MACE-MPA-0 (machine-learned potential) gives AgMgAsS4 in No. 82 a lowest optical phonon frequency at Γ (imaginary shown as negative) of 48.02 cm⁻¹.